First-principles data

1. gaseous HfCl2(OtBu)⁺, cation of: (tert-butoxo)dichlorohafnium: ωB97M-V//ωB97X-D3(BJ) lowest-energy spin multiplicity 1
2. gaseous CrCl3⁺, cation of: chromium trichloride: ωB97M-V//ωB97X-D3(BJ) lowest-energy spin multiplicity 3
3. gaseous Ta(NMe2): ωB97M-V//PBE0-D3(BJ) spin multiplicity 2S+1 of the electronic ground state 3
4. gaseous W(OSiH2OSiH2OH)Cl4: ωB97M-V//ωB97X-D3(BJ) 2S+1 (ground state) 2
5. gaseous GaMe(NHtBu)⁻, anion of: (tert-butylamido)(methyl)gallium: ωB97M-V//ωB97X-D3(BJ) lowest-energy spin multiplicity 1
6. gaseous Rh(CH3C(O)CHC(CH2)O)(C2H4)2: ωB97M-V//ωB97X-D3(BJ) 2S+1 (ground state) 2
7. gaseous Rh(thd)(CO)⁻, anion of: carbonyl(2,2,6,6-tetramethyl-3,5-heptanedionato)rhodium: ωB97M-V//ωB97X-D3(BJ) lowest-energy spin multiplicity 2
8. gaseous LaF: ωB97M-V//PBE0-D3(BJ) (remark: spin-contaminated) spin multiplicity 2S+1 of the electronic ground state 1
9. gaseous InHMe⁻, anion of: hydrido(methyl)indium: ωB97M-V//ωB97X-D3(BJ) lowest-energy spin multiplicity 1
10. gaseous Nb(NMe2)⁻, anion of: (dimethylamido)niobium: ωB97M-V//ωB97X-D3(BJ) lowest-energy spin multiplicity 4
11. gaseous WO(NMe2)2⁻, anion of: bis(dimethylamido)oxotungsten: ωB97M-V//ωB97X-D3(BJ) lowest-energy spin multiplicity 2
12. gaseous P(SiH3)⁺, rearranged, cation of: (silyl)phosphorus: ωB97M-V//ωB97X-D3(BJ) lowest-energy spin multiplicity 2
13. gaseous Ru(O2CH)2, name: bis(formato)ruthenium: ωB97M-V//ωB97X-D3(BJ) lowest-energy spin multiplicity 3
14. gaseous IrO2Cl⁻, anion of: chlorodioxoiridium: ωB97M-V//ωB97X-D3(BJ) lowest-energy spin multiplicity 2
15. gaseous Mo(EtCp)2⁻, anion of: bis(ethylcyclopentadienyl)molybdenum: ωB97M-V//ωB97X-D3(BJ) lowest-energy spin multiplicity 2
16. gaseous Rh(PH3)⁺, cation of: (phosphine)rhodium: ωB97M-V//ωB97X-D3(BJ) lowest-energy spin multiplicity 3
17. gaseous SnF2(OH)⁺, cation of: difluoro(hydroxo)tin: ωB97M-V//ωB97X-D3(BJ) lowest-energy spin multiplicity 1
18. gaseous W(O)Me⁺, cation of: methyloxotungsten: ωB97M-V//ωB97X-D3(BJ) lowest-energy spin multiplicity 3
19. gaseous Ru(PhEt)⁻, anion of: (ethylbenzene)ruthenium: ωB97M-V//ωB97X-D3(BJ) lowest-energy spin multiplicity 4
20. gaseous MoCpH(CO)3: ωB97M-V//PBE0-D3(BJ) spin multiplicity 2S+1 of the electronic ground state 1
21. gaseous CrCl2⁻, anion of: chromium dichloride: ωB97M-V//ωB97X-D3(BJ) lowest-energy spin multiplicity 6
22. gaseous Mo(MeCp)2⁺, cation of: bis(methylcyclopentadienyl)molybdenum: ωB97M-V//ωB97X-D3(BJ) lowest-energy spin multiplicity 4
23. gaseous ZrH⁺, cation of: zirconium monohydride: ωB97M-V//ωB97X-D3(BJ) lowest-energy spin multiplicity 3
24. gaseous MoCpH(CO)⁺, cation of: carbonyl(cyclopentadienyl)hydridomolybdenum: ωB97M-V//ωB97X-D3(BJ) lowest-energy spin multiplicity 2